[DFT-PBEsol] BiInAu3 (P2/m), -3% equibiaxial strain in (001) (remark: doubtful): energy relative to the unstrained cell = 6.766 meV/atom